DFT results

Ta8Au(001) surface (#139), film thickness 3.4 Å by DFT (r2SCAN) => work function 3.9 eV
Bi2SbTe(11-20) surface (#166), film thickness 11.5 Å by DFT (r2SCAN) (remark: doubtful) => work function 4.3 eV
Y3PtAl3Ge2(10-10) surface (#189), film thickness 18.0 Å by DFT (r2SCAN) => work function 2.9 eV
Ti2NbPd8 (C2/m), (001) surface, 6.0 Å film by DFT (PBEsol) => work function 4.2 eV
Ni3AsS, slab model of the (010) surface, approximately 13 Å thick, indexed in the ordered unit cell, with O on the outermost S sites by DFT (r2SCAN) => work function 4.8 eV
BaPt4Al4(100) surface (#87), film thickness 8.7 Å by DFT (r2SCAN) => work function 4.3 eV
CrFe3Ir4 (I4/mmm), (100) surface, 9.3 Å film by DFT (PBEsol) (remark: doubtful) => work function 5.1 eV
Bi2Te3-type In2Te3 (R-3m), sheet, 2 layers by optB88-vdW => work function 5.4 eV
MgZrAg, slab model of the (110) surface, approximately 12 Å thick, indexed in the ordered unit cell, with Cu on the outermost Ag sites by DFT (PBEsol) => work function 4.0 eV
NbMoS2Se2 (#8), two-dimensional structure, 1-layer slab by rVV10 (remark: doubtful) => work function 5.6 eV
Ba3Pd2Ga2(100) surface (#71), film thickness 6.5 Å by DFT (r2SCAN) => work function 2.6 eV
TiFe2Si(110) surface (#225), film thickness 8.0 Å by DFT (r2SCAN) => work function 4.4 eV
TaPt(001) surface (#51), film thickness 5.0 Å by MVS => work function 4.2 eV
ScCo6Ge4Si2(10-11) surface (#191), film thickness 11.2 Å by DFT (PBEsol) => work function 4.9 eV
Ru4Rh3Ni(11-20) surface (#187), film thickness 5.4 Å by hybrid DFT (HSE06) (remark: doubtful) => work function 4.4 eV
Co5Pd3(11-20) surface (#160), film thickness 5.2 Å by r²SCAN+rVV10 => work function 4.6 eV